Calculations on a surface Y atom (bonded to 5 O, and to 2 O of the adsorbate; 1.1 Å below the adsorbate-free surface's top heavy atom) beside reacted acetylacetone (enol) (split into C5H7O2 (on Y) and H (on O)) on bixbyite Y<sub>2</sub>O<sub>3</sub> exposing an adsorbate-free (111) plane (surface coverage 0.52 nm⁻²) with HSE06 ΔSCF on r2SCAN+rVV10 geometries (remark: its lab check passed, but had no case like this; other products may be lower; less sure for a transition metal in a compound) yield a XPS chemical shift of Y 3d5/2 from the substrate component of 0.36 eV.
Calculations on a Y atom (in C12H14Y; bonded to 10 C, and to 2 O of the surface) of the adsorbed product of the step O-H* + Y(MeCp)3 → O-Y(MeCp)2* + MeCpH on SiO<sub>2</sub>(101) (α-cristobalite, single SiOH: 4.9 nm⁻²) (surface coverage 0.61 nm⁻²) with PBEsol ΔSCF on r2SCAN+rVV10 geometries (remark: not checked against measurements; the product may have lower forms; less sure for a transition metal in a compound) yield a core-level Y 3d5/2 binding-energy shift (relative to Y bonded to 15 C in gaseous Y(MeCp)3) of -0.18 eV.